{"compound": "monoclinic zirconium oxide", "system": "Si(Zr)–H(i) pair, charge 0, spin 1/2, about C1 symmetry, nucleus: O with 1 Si at 1.63 Å and 2 Zr at 2.13 to 2.24 Å, 1.63 Å from the atom with the most spin", "method": "r2SCAN on HSE06 geometries", "remark": "this charge is never the stable one", "quadrupole coupling eQVzz/h of ¹⁷O [MHz]": -2.95, "net spin on the atom (in its Voronoi cell) [electrons]": 0.049}
{"compound": "monoclinic hafnium dioxide", "space_group": "P2_1/c", "system": "F(O)–In(Hf) pair, charge -1, spin 1/2, on the O site with 3 Hf at a mean 2.08 Å, about C1 symmetry, nucleus: O with 3 Hf at 2.11 to 2.20 Å and 1 In at 2.29 Å, 2.29 Å from the atom with the most spin", "method": "r2SCAN on HSE06 geometries", "remark": "this charge is never the stable one", "quadrupole coupling eQVzz/h of ¹⁷O [MHz]": 0.64, "net spin on the atom (in its Voronoi cell) [electrons]": 0.033}
{"compound": "HfZrO4", "space_group": "Pc", "system": "Y on Hf's site next to a vacancy of O, polar orthorhombic phase, Hf and Zr in alternate (001) planes, charge 0, spin 1/2, on the O site with 2 Hf and 1 Zr at a mean 2.11 Å, about C1 symmetry, nucleus: O with 2 Hf at 2.08 to 2.34 Å and 2 Zr at 2.17 to 2.22 Å, 2.22 Å from the atom with the most spin", "method": "r2SCAN on HSE06 geometries", "remark": "the sign means little, as η is near 1", "quadrupole coupling eQVzz/h of ¹⁷O [MHz]": 1.00}
{"compound": "α-Al2O3", "space_group": "R-3c", "system": "C on O's site next to Si on Al's site, charge 0, spin 1/2, about C1 symmetry, nucleus: O with 3 Al at 1.88 to 1.98 Å and 1 Si at 1.92 Å, 2.66 Å from the atom with the most spin", "method": "r2SCAN on HSE06 geometries", "quadrupole coupling eQVzz/h of ¹⁷O [MHz]": 2.96, "net spin on the atom (in its Voronoi cell) [electrons]": 0.025}